Within r²SCAN, K solute in dipalladium silicide (Pd2Si) (space group P-62m, no. 189) (rich limits set by the pure elements or spontaneous vacancies, ignoring other compounds) (remark: this method missed its lab check; this route is in doubt) is found to have an activation energy for Pd-vacancy-mediated diffusion at equilibrium under Pd-rich conditions, referenced to the most stable site of 3.55 eV and an activation energy for Pd-vacancy-mediated diffusion at equilibrium under Si-rich conditions, referenced to the most stable site of 1.27 eV.